Calculated properties

[DD-PBE0 on HSE06 geometries] elemental silicon-I, carbon interstitial adjacent to the oxygen interstitial, charge +1, spin 1/2, about Cs symmetry, nucleus: Si with 4 Si at 2.33 to 2.36 Å, 3.16 Å from the atom with the most spin, mean of 2 alike (remark: sensitive to the k-mesh; the isotropic part lacks core polarization): ²⁹Si isotropic hyperfine coupling constant = -27.2 MHz, silicon-29 dipolar hyperfine coupling constant (A∥ − A_iso)/2 = -5.28 MHz